Calculated properties

1. Pd7Hf2Ta2Se12 (C2/m), no spin: r2SCAN+rVV10 mean atomic volume 21.1 Å³/atom